DFT results

r²SCAN+U gives manganese monoxide (I4cm) a D_calc of 3.95 g/cm^3. Experimentally, MnO (Fm-3m) has a density of 5.39 g/cm³ (single crystal, 298 K).

r2SCAN predicts that Ba1 Mo1 Nb1 O6 Sr1 (F-43m) has a D_calc of 6.31 g/cm^3, an atomization energy per atom of 6.21 eV/atom and a DOS at EF of 0.068 per eV per atom.

r2SCAN gives CsBiO2 (C2/c) a D_calc of 6.32 g/cm^3 and an atomization energy per atom of 3.62 eV/atom.

r²SCAN+rVV10 gives pyrochroite Mn(OH)2 (P-3m1) a D_calc of 3.41 g/cm^3, an energy above the lowest-energy combination of other phases of 3 meV atom⁻¹ and an atomization energy per atom of 4.18 eV/atom. Measurements on Mn(OH)2 (P-3m1) find a density of 3.2435 g/cm³ (pyrochroite, single crystal, mineral crystals, specific gravity).

r2SCAN predicts that Ge1 Sc1 Y1 (Pnma) has a D_calc of 4.93 g/cm^3, an energy above the lowest-energy combination of other phases of -28 meV atom⁻¹, an atomization energy per atom of 4.86 eV/atom and a DOS at EF of 0.44 per eV per atom.

r²SCAN+U gives Cr3 O12 Ti4 Y1 (Im-3) a D_calc of 4.96 g/cm^3 and a DOS at EF of 0.153 per eV per atom.

r2SCAN predicts that Li4 O5 U1 (I4/m) has a D_calc of 5.78 g/cm^3, an energy above the lowest-energy combination of other phases of -21 meV atom⁻¹ and an atomization energy per atom of 5.31 eV/atom.

PBE predicts that Cl5 Cs1 Cu1 (C2/c) has a D_calc of 2.65 g/cm^3, an energy above the lowest-energy combination of other phases of 50 meV atom⁻¹ and an atomization energy per atom of 2.45 eV/atom.

r²SCAN+rVV10 gives Al1 Cu1 Hg1 I6 (C2) a D_calc of 4.65 g/cm^3, an energy above the lowest-energy combination of other phases of 28 meV atom⁻¹ and an atomization energy per atom of 2.39 eV/atom.

r2SCAN predicts that Bi1 F6 Li1 Rb2 (Fm-3m) has a D_calc of 5.11 g/cm^3, an energy above the lowest-energy combination of other phases of 39 meV atom⁻¹ and an atomization energy per atom of 3.92 eV/atom.

r²SCAN+rVV10 gives Cr1 F1 O1 (Pmn2_1) a D_calc of 4.65 g/cm^3, an energy above the lowest-energy combination of other phases of 50 meV atom⁻¹ and an atomization energy per atom of 5.22 eV/atom.

r²SCAN+U predicts that LaNd3Fe4O12 (Pm) has a D_calc of 6.82 g/cm^3 and an energy above the lowest-energy combination of other phases of 1 meV atom⁻¹.